DFT results

the reaction HF* → F* + H* on Al/Cu-terminated θ-CuAl2(101) was studied in rev-vdW-DF2, where its F–H distance in the transition state, breaking bond equals 1.13 Å, its ν‡ (magnitude of the imaginary frequency, fixed slab) equals 421 1/cm, its net charge on the adsorbate at the saddle point (Bader partitioning) equals -0.43 e and its ΔE$_{ZPE}$‡ for the forward reaction equals -0.13 eV.